monoclinic InSe2 (C2/m), atomically thin sheet, 2-layer stack by HSE03 => theoretical band gap 1.0 eV
HfTa4Si3 (I4/mcm), (101) surface, 11.3 Å film by HSE06 => theoretical band gap 0.0 eV
WPt5Cu4 (P4/mmm), (110) surface, 7.8 Å film by BEEF-vdW => theoretical band gap 0.0 eV
triclinic Te2O3F2 (P-1) by HSE06+D3 => theoretical band gap 4.8 eV